Simulation summary

Na₃Li₃Cl₄I₂ (P2/m, #10), (110) surface, 3.5 Å slab | PBEsol | CBM depth below vacuum 2.46 eV